Task: estimate the r²SCAN result for CdO8RbS2 [P-3, trigonal].
Answer: field gradient Vzz (S) -1.87 ×10²¹ V/m², field gradient's asymmetry (S) 0.00, quadrupole coupling size (S) 3.13 MHz and highest NQR line (S) 1.57 MHz